Crystal	Space group	Case	Functional	Remark	Result
zircon-type hafnium silicate	-	Y_Hf-P_Si pair, charge -1, spin 1/2, about C1 symmetry, nucleus: O with 1 P at 1.58 Å, 1 Hf at 2.24 Å and 1 Y at 2.32 Å, 1.58 Å from the atom with the most spin	PBEsol on HSE06 geometries	this charge is never the stable one	isotropic ¹⁷O hyperfine constant A_iso -8.97 MHz; ¹⁷O anisotropic hfi parameter (A∥ − a)/2 -3.42 MHz; eQV_zz/h at the ¹⁷O nucleus -5.22 MHz; net spin within the atom's Voronoi cell 0.020 electrons
monoclinic zirconia	P2_1/c	Pd_Zr defect, charge +2, spin 1, about C1 symmetry, nucleus: O with 3 Zr at 2.06 to 2.14 Å, 4.75 Å from the atom with the most spin	DD-PBE0 on HSE06 geometries	a lower, rearranged state exists	isotropic ¹⁷O hyperfine constant A_iso -4.19 MHz; ¹⁷O anisotropic hfi parameter (A∥ − a)/2 -5.97 MHz; net spin within the atom's Voronoi cell 0.070 electrons
α-alumina	R-3c	Hg_Al defect, charge 0, spin 1/2, about C1 symmetry, nucleus: O with 3 Al at 1.87 to 2.02 Å and 1 Hg at 2.20 Å, with the most spin	DD-PBE0 on HSE06 geometries	-	isotropic ¹⁷O hyperfine constant A_iso -58.2 MHz; ¹⁷O anisotropic hfi parameter (A∥ − a)/2 -44.4 MHz; eQV_zz/h at the ¹⁷O nucleus -4.63 MHz; net spin within the atom's Voronoi cell 0.255 electrons
HfZrO4	Pc	N on O's site next to Sr on Hf's site, polar orthorhombic phase, Hf and Zr in alternate (001) planes, charge 0, spin 1/2, on the O site with 2 Hf and 1 Zr at a mean 2.11 Å, about C1 symmetry, nucleus: O with 1 N at 1.38 Å, 2 Zr at 2.26 to 2.35 Å and 2 Hf at 2.37 to 2.64 Å, 1.38 Å from the atom with the most spin	DD-PBE0 on HSE06 geometries	-	isotropic ¹⁷O hyperfine constant A_iso -13.4 MHz; ¹⁷O anisotropic hfi parameter (A∥ − a)/2 -27.6 MHz; eQV_zz/h at the ¹⁷O nucleus -11.4 MHz; net spin within the atom's Voronoi cell 0.153 electrons
quartz-type germanium dioxide	-	Y_Ge-Si_Ge pair, charge 0, spin 1/2, about C1 symmetry, nucleus: O with 1 Ge at 1.80 Å and 1 Y at 2.48 Å, with the most spin	PBEsol on HSE06 geometries	a lower, rearranged state exists	isotropic ¹⁷O hyperfine constant A_iso -21.5 MHz; ¹⁷O anisotropic hfi parameter (A∥ − a)/2 -103 MHz; eQV_zz/h at the ¹⁷O nucleus -9.67 MHz; net spin within the atom's Voronoi cell 0.716 electrons
hafnium oxide	Pca2_1	H_i-N_O pair, charge +1, spin 1/2, on the O site with 3 Hf at a mean 2.10 Å, about C1 symmetry, nucleus: O with 4 Hf at 2.12 to 2.31 Å, 2.56 Å from the atom with the most spin	PBEsol on HSE06 geometries	this charge is never the stable one; the electron may be partly the host's own	isotropic ¹⁷O hyperfine constant A_iso -6.19 MHz; ¹⁷O anisotropic hfi parameter (A∥ − a)/2 -6.26 MHz; eQV_zz/h at the ¹⁷O nucleus -0.90 MHz; net spin within the atom's Voronoi cell 0.038 electrons
anatase titanium dioxide	-	Ni_Ti defect, charge +2, spin 1, about C2 symmetry, nucleus: O with 1 Ni at 1.84 Å and 2 Ti at 1.98 to 1.99 Å, 2.59 Å from the atom with the most spin, mean of 2 alike	HSE06	a lower, rearranged state exists	isotropic ¹⁷O hyperfine constant A_iso -0.60 MHz; ¹⁷O anisotropic hfi parameter (A∥ − a)/2 -3.18 MHz; eQV_zz/h at the ¹⁷O nucleus -7.96 MHz; asymmetry parameter of the electric-field-gradient (EFG) tensor 0.17; net spin within the atom's Voronoi cell 0.007 electrons; local p-channel spin population (PAW-sphere projection) 0.008 electrons
zircon-type ZrSiO4	-	H_i-Al_Si pair, charge -1, spin 1/2, about C1 symmetry, nucleus: O with 1 Si at 1.61 Å and 2 Zr at 2.21 to 2.22 Å, 2.22 Å from the atom with the most spin	PBEsol on HSE06 geometries	this charge is never the stable one	isotropic ¹⁷O hyperfine constant A_iso 5.39 MHz; ¹⁷O anisotropic hfi parameter (A∥ − a)/2 -0.41 MHz; net spin within the atom's Voronoi cell 0.021 electrons